Computed values

formula; space group; system; functional; remark; result
HfZrCSi; P4/mmm; -; HSE06; doubtful: it includes the strain energy of another functional's geometry; formation energy -0.46 eV/atom
CaPb2SnTe2S2; P2/m; -; PBEsol; -; elastic Debye temperature 222.4 K
NiPt3; Pmmm; (1 1 0) facet, 6.6 Å film; r2SCAN+rVV10; -; "density of states within about 0.2 eV of the Fermi level 1.072 states/eV per atom; spin polarisation near the Fermi level -54.53 %; largest spin moment on one atom 1.226 μB"
tetragonal CsO2; I4/mmm; (0 0 1) facet, 10.7 Å film; rev-vdW-DF2; doubtful: it includes the strain energy of another functional's geometry; surface energy 0.19 J/m2
AlGa3NPAs2; Cm; -; PET-MAD-S 1.6 (machine-learned potential); -; volume 18.7 Å³/atom
Sc3Ru2Pt; P-3m1; neutral Pt vacancy, 36-atom cell; LDA; -; density of states within about 0.4 eV of the Fermi level 0.525 states/eV per atom
TiBr2; C2/m; atomically thin sheet, 1 layer; r2SCAN+rVV10+SOC; -; electron affinity 4.24 eV
BiLaO2Te; I4mm; lead dopant on a bismuth site (PbBi), 1 in 5; HSE06; doubtful; "net spin moment of the cell 0.000 μB; largest spin moment on one atom 0.000 μB"
MnS6F2; C2/m; atomically thin sheet, 1 layer; rVV10; not the ground state; electron affinity 4.41 eV
Ga3Pd2Y2; C2/m; neutral gallium monovacancy (VGa) (6-fold site), 28-atom cell, from the pure elements; HSE06; doubtful: it includes the strain energy of another functional's geometry; formation energy 1.95 eV
Ru2Si; Pnma; lead dopant on a ruthenium site (PbRu) (site 1 of 2), 12.5% Pb; revTPSS; -; density of states within about 0.4 eV of the Fermi level 0.637 states/eV per atom
InAu8; C2/m; (1 0 0) facet, 17.2 Å film; HSE06; -; density of states within about 0.2 eV of the Fermi level 0.244 states/eV per atom
AlGa2Sr; Pnma; (0 0 1) facet, 11.4 Å film; PET-MAD-S 1.6 (machine-learned potential); -; surface energy 0.90 J/m2
CuAu6; P4/mmm; neutral carbon interstitial defect (C_i), 28-atom cell; vdW-DF3-opt1; -; density of states within about 0.4 eV of the Fermi level 0.297 states/eV per atom
MnScLi2Se4; P2/m; sulfur dopant on a selenium site (SSe) (next to 3 Li, 2 Mn and 1 Sc), 1 in 16; PBEsol; -; "density of states within about 0.4 eV of the Fermi level 0.234 states/eV per atom; spin polarisation near the Fermi level 75.27 %; net spin moment of the cell 16 μB; largest spin moment on one atom 3.791 μB"
TaO; Pm-3m; -; r2SCAN-L; -; density of states within about 0.2 eV of the Fermi level 0.288 states/eV per atom
HfNiAs2; P4/nmm; (1 0 0) facet, 7.6 Å film; r2SCAN; -; theoretical band gap 0.00 eV
ZnO2; Fm-3m; -; PBEsol; -; density of states within about 0.4 eV of the Fermi level 1.143 states/eV per atom
Pd6ZrSb; P4/mmm; -; PBEsol; -; volume 15.8 Å³/atom
Sn2AlAgBa; C2; -; r2SCAN; -; "lattice constant a 6.809 Å; lattice constant b 11.66 Å; lattice constant c 4.822 Å; density 6.254 g/cm³; mean distance to the nearest neighbour 2.929 Å; mean distance from Sn to its 4 nearest neighbours 2.885 Å"
Y3PdAl5; P-62m; (10-10) surface, 18.1 Å film; r2SCAN+SOC; -; work function 3.39 eV
Gd4Ca3O9; R3; bismuth dopant on a calcium site (BiCa) (site 3 of 3), 1 in 6; MS1; doubtful; largest spin moment on one atom 6.833 μB
NbV3Ir4; I4/mmm; -; PBEsol; -; volume 14.0 Å³/atom
SrLa2AlO; P4/mmm; neutral O vacancy, 30-atom cell, from the pure elements; PBEsol; -; formation energy 7.07 eV
SnPdSe4; -; neutral tin monovacancy (VSn) in a sheet, 36-atom cell; rev-vdW-DF2; -; ionization energy 5.36 eV
SnAlTi4C2; P-6m2; (11-20) facet, 4.6 Å film; HSE12s; doubtful: it includes the strain energy of another functional's geometry; surface energy 2.48 J/m2
MoMgN2; P63/mmc; platinum dopant on a magnesium site (PtMg), 1 in 8; r2SCAN+D3(BJ)-ATM; -; substitution energy 6.74 eV
AlNi4; Imma; (0 0 1) facet, 17.8 Å film; r2SCAN; -; net magnetic moment 0.31 μB/atom
HfSnTe4; P3m1; Pb substituting for Sn, 1 in 4; r2SCAN+D3(BJ); -; substitution energy 0.51 eV
VO; P4/nmm; (100) surface, 9.8 Å film; HISS; doubtful; work function 3.02 eV
Ti3HfMg2O10; Cm; -; r2SCAN; -; energy of mixing from MgTi2O5 and MgHf2O5 in the Cmcm structure 11.86 meV/atom
ZnCaSi; P63/mmc; lithium dopant on a zinc site (LiZn), 1 in 8; r2SCAN; -; "lattice constant a 4.207 Å; lattice constant c 8.274 Å; mean distance from the doped site to its 3 nearest neighbours 2.449 Å; change in volume per atom 0.423 %"